Computed values

tetragonal ordered Sn0.5Si0.5O2 (#141), (100)-oriented surface by r²SCAN → surface energy 1.05 J/m²
Pt7Zn (Fm-3m), (111) surface by r²SCAN → surface energy 1.64 J/m²
hexagonal Ca5Si3 (#193), (10-11)-oriented surface by r²SCAN (remark: perhaps lowered by a distortion) → surface energy 0.56 J/m²
MoZn4In7Sn4Sb16 (P-4), (100) surface by r2SCAN+rVV10 → surface energy 0.58 J/m²
rhombohedral CO2TeF6 (#148), (3-1-21)-oriented surface by r2SCAN+rVV10 → surface energy 0.10 J/m²
tetragonal AlRe4Ta3 (#139), (001)-oriented surface by GGA-PBEsol → surface energy 3.38 J/m²
monoclinic AlSbO4 (aluminium antimonate) (#13), (22-1)-oriented surface by r²SCAN → surface energy 1.56 J/m²
tetragonal CuSbAs2 (#122), (111)-oriented surface by r2SCAN+rVV10 → surface energy 0.64 J/m²
tetragonal AgBa8Li3Na4Te8F8 (#111), (110)-oriented surface by r2SCAN+rVV10 → surface energy 0.70 J/m²
monoclinic ZrAc2CaTe6 (#14), (112)-oriented surface by r2SCAN+rVV10 → surface energy 0.61 J/m²
trigonal Ir2BaO6 (#162), (10-12)-oriented surface by r²SCAN → surface energy 0.85 J/m²
rhombohedral Al3CuLu2 (#166), (11-20)-oriented surface by r²SCAN → surface energy 1.65 J/m²
cubic Al5Ru8Ta3 (#221), (100)-oriented surface by r²SCAN → surface energy 3.25 J/m²
Fe3CoAl4 (P4/mmm), (100) surface by r²SCAN → surface energy 2.17 J/m²
tetragonal IrLaC2 (#76), (111)-oriented surface by r²SCAN → surface energy 1.26 J/m²
orthorhombic Ge2SiSe4Br4 (#17), (010)-oriented surface by r2SCAN+rVV10 → surface energy 0.12 J/m²
thortveitite (scandium pyrosilicate), (20-1)-oriented surface by r²SCAN → surface energy 1.12 J/m²
Zn3BeS4 (I-42m), (110) surface by r²SCAN → surface energy 0.58 J/m²
tetragonal ordered Mg1.5Cd0.5RhCuSb2 (#115), (112)-oriented surface by r2SCAN+rVV10 → surface energy 1.22 J/m²
tetragonal HfSb2 (hafnium diantimonide) (#129), (100)-oriented surface by r2SCAN+rVV10 → surface energy 0.91 J/m²
rhombohedral AlCoMo4Ti2 (#166), (10-14)-oriented surface by r²SCAN → surface energy 2.75 J/m²
rhombohedral TaBiBa2O6, (10-11)-oriented surface by r²SCAN → surface energy 0.67 J/m²
monoclinic ZrInAgF8 (#9), (130)-oriented surface by r²SCAN (remark: perhaps lowered by a distortion) → surface energy 0.46 J/m²
tetragonal SnIn2CrAs4 (#121), (211)-oriented surface by r2SCAN+rVV10 → surface energy 0.80 J/m²